Simulation summary

- diffusion of the N vacancy along the Σ7 (21-30) twin boundary in WC-type TaN: r²SCAN (remark: not checked against measurements) energy change on moving the defect from bulk TaN to the boundary (negative if energetically favourable) -2.96 eV